DFT results

formula, symmetry, case, functional, remark, IP [eV]
MgAg2TiSe4, I-4, "(100) surface, 14.8 Å film", mTASK, -, 6.24
CdZn2STe2, Imm2, "(010) surface, 12.8 Å film", DFT-HSE06, -, 5.61
PbCl₂, -, "(001) surface slab, thickness ≈ 9 Å", r²SCAN+rVV10, -, 7.04
YBiO₄ (001) surface, P2/c, 10.9 Å thick layer, DFT-r2SCAN, -, 7.58
ZrSn2S4Se2, C2/m, "sheet, 1 layer", r²SCAN+rVV10, -, 6.62
TeAsCl, P6₃mc, "atomically thin sheet, N = 2 layers", mBEEF, doubtful, 7.49
ordered ZnS₀.₂₅Se₀.₇₅ (112̄0) surface, P3m1, 5.9 Å thick layer, DFT-HSE06, -, 6.61
Pb₂CdSeTe₂ (110) surface, C2/m, 8.3 Å thick layer, DFT-HSE06, -, 5.09
ordered YAs₀.₅Sb₀.₅ (112̄0) surface, P6₃/mmc, 6.2 Å thick layer, DFT-r2SCAN, -, 4.09
BaBi₂F₁₂, P1̄, "atomically thin sheet, N = 2 layers", r²SCAN+D3(BJ), -, 11.09
Cd2SeTe, P4/nmm, "(100) surface, 4.2 Å film", DFT-PBEsol, -, 4.65
ZrTi₂Sn₂Se₁₀, -, atomically thin sheet, DFT-HSE06, -, 6.21
RbLiGeF₆ (112̄0) surface, P312, 5.2 Å thick layer, DFT (LDA), -, 9.32
In₂HfCl₂Br₄ (001) surface, C2/m, 17.9 Å thick layer, DFT-PBEsol, -, 6.20
Rb₂AgNbS₄, -, "(010) surface slab, around 14 angstroms thick, outermost sulfur swapped out for oxygen", DFT-HSE06, -, 5.04
RbMgBi (100) surface, P4/nmm, 4.9 Å thick layer, revTPSS, -, 2.80
Pb₅SnS₆ (010) surface, C2/m, 12.5 Å thick layer, DFT-r2SCAN, -, 4.28
SrCu2Se2, P-3m1, "(11-20) surface, 4.1 Å film", N12, -, 3.62
YPSe₄, -, "Sb-on-P substitution (Sb_{P}) in a sheet, substitution level 1/6", DFT-PBEsol, -, 5.96
ordered W₀.₅Mo₀.₅S₀.₅Se₁.₅, -, atomically thin sheet, HSE06+SOC, doubtful, 5.80
Cs2HgClBr3, Immm, "(100) surface, 8.2 Å film", DFT-PBEsol, -, 5.21
BaAl2S4, I422, "(100) surface, 7.7 Å film", DFT-PBEsol, -, 6.29
CsLuTe₂ (112̄0) surface, R3̄m, 6.6 Å thick layer, DFT-HSE06, -, 4.24
ordered Cd₀.₇₅Zn₀.₂₅Se₀.₇₅Te₀.₂₅ (010) surface, Cm, 10.7 Å thick layer, HISS, -, 6.42